Task: estimate the DFT (r2SCAN) result for Lu2PtSi3 (space group #191).
Answer: volume 18.5 Å³ per atom

Task: estimate the DFT (r2SCAN) result for CuMg30GaV16O72 (space group #143).
Answer: volume 9.9 Å³ per atom

Q: What does DFT (r2SCAN) give for Mn3Al2Te6 (space group #163)?
A: The volume is 28.6 Å³ per atom.

Q: What does DFT (r2SCAN) give for ScTa4C4 (space group #87)?
A: The volume is 12.5 Å³ per atom.

Q: What does DFT (r2SCAN) give for CaSc8In22TcS48 (space group R3)?
A: The volume is 22.0 Å³ per atom.

Q: What does r2SCAN+rVV10 give for BeNiF6 (space group R-3)?
A: The volume is 9.0 Å³ per atom.

Q: What does r2SCAN+rVV10 give for Sr2C13O2 (space group #150)?
A: The volume is 12.1 Å³ per atom.

Q: What does DFT (PBEsol) give for Li6WO6 (space group #148)?
A: The volume is 9.3 Å³ per atom.